Q: What does GFN1-xTB (tight binding) give for Al6AsP5 (Cm)?
A: The atomic volume is 21.4 Å^3/atom.

Q: What does OFR2 give for RuZr₆Si₂ (No. 189)?
A: The atomic volume is 19.4 Å^3/atom.